DFT results

- monoclinic HfO2 (P21/c), C on O's site next to Sr on Hf's site, charge -1, spin 1/2, on the O site with 3 Hf at a mean 2.08 Å, about C1 symmetry, nucleus: C with 1 O at 1.47 Å and 2 Hf at 2.15 to 2.25 Å, part of the defect and with the most spin: DFT-HSE06 isotropic ¹³C hyperfine coupling a 76.4 MHz, axial ¹³C hyperfine coupling b (A∥ = a + 2b) 64.3 MHz, net spin on the atom (in its Voronoi cell) 0.720 electrons, net s spin on the atom (in its PAW sphere) 0.023 electrons, net p spin on the atom (in its PAW sphere) 0.345 electrons